[r2SCAN] NbTi3O8 (Pmm2, No. 25), +2.4% (010) biaxial strain: distance from Ti to its farthest first-shell neighbor = 2.041 Å, (010) out-of-plane strain = -2.549 %
[PBEsol] Fe3Ni5Zn2 (P4/mmm), +1.5% biaxial strain in the (001) plane: net magnetic moment μ = 1.0 μ_B/atom
[PBEsol] Cd4SSe2Te (Pm, No. 6): volume per atom = 29 Å³ per atom
[PBE] WMoS2Se2, 2D slab, in-plane εxx = εyy = +3.2% (remark: doubtful): EA = 4.2 eV
[LDA] SnOS (P213, No. 198), uniaxial [110] strain of +1%: volume per atom = 15 Å³ per atom
[PBE] LiBi (P4/mmm): lowest q = 0 optical phonon frequency ν_opt (minus sign if imaginary) = 180.9 cm^-1
[PBE] CrFeAlSb (P21, No. 4), uniaxial [001] strain of -1%: largest on-site spin moment = 2.130 μ_B, elastic strain energy = 0.720 meV atom⁻¹, σ (uniaxial, tension positive) = -1.552 GPa
[PBEsol] GeSi5 (Imm2, No. 44): theoretical smallest direct gap = 0.917 eV